Simulation summary

Crystal & Symmetry & Case & Method & Remark & Result \\
\hline
zincblende InP & F$\bar{4}$3m & native phosphorus interstitial, total magnetic moment 0 μB for q = +1 and 1 μB for q = 0 & r²SCAN & a lower electronic state was found; one vibration describes it poorly; from an extrapolated curve; such values missed their lab check & Huang Rhys factor (charge 0, from the geometry of charge +1) 77 \\
monoclinic HfO2 & P21/c & interstitial Ni, net spin 1 μB at charge +1 and 0 μB at charge 0 & HSE06 & a lower electronic state was found; one vibration describes it poorly; such values missed their lab check & Huang Rhys factor (charge +1, from the geometry of charge 0) 76; effective phonon energy (charge +1, along the +1/0 configuration coordinate) 20 meV; Huang Rhys factor (charge 0, from the geometry of charge +1) 80; effective phonon energy (charge 0, along the +1/0 configuration coordinate) 23 meV \\
α-quartz SiO$_2$ & - & defect pair of zirconium substituting for silicon and hydrogen at an interstitial site, total magnetic moment 1 μB for q = 0 and 0 μB for q = -1, metastable configuration at q = 0 & DD-r2SCAN & one charge is never the lowest (negative U); one vibration describes it poorly; such values missed their lab check & Huang Rhys factor (charge 0, from the geometry of charge -1) 70; effective phonon energy (charge 0, along the 0/-1 configuration coordinate) 30 meV; Huang Rhys factor (charge -1, from the geometry of charge 0) 51; effective phonon energy (charge -1, along the 0/-1 configuration coordinate) 60 meV; emission width at 0 K (electron capture at charge 0) 0.62 eV; emission width at 0 K (hole capture at charge -1) 0.72 eV \\
β-Si$_3$N$_4$ & - & defect pair of carbon substituting for silicon and titanium substituting for silicon, total magnetic moment 1 μB for q = -1 and 0 μB for q = -2, metastable configuration at q = -2 & r²SCAN & it has rearranged away from the named sites; a lower electronic state was found; one vibration describes it poorly; such values missed their lab check & Huang Rhys factor (charge -1, from the geometry of charge -2) 44; effective phonon energy (charge -1, along the -1/-2 configuration coordinate) 31 meV; Huang Rhys factor (charge -2, from the geometry of charge -1) 37; effective phonon energy (charge -2, along the -1/-2 configuration coordinate) 35 meV; emission width at 0 K (hole capture at charge -2) 0.54 eV \\